Simulation summary

| Crystal | Functional | Remark | Result |
|---|---|---|---|
| HfSn on 3C-SiC(110) | r2SCAN with HSE06 band edges | this method failed its lab check | n-type Schottky barrier 0.30 eV; p-type Schottky barrier 1.92 eV |
| film of cubic Co<sub>2</sub>FeAl(100) on cubic KMgF<sub>3</sub>(100) | r2SCAN+rVV10 | - | closest atomic contact across the interface 2.20 Å; interfacial dipole energy 1.39 eV |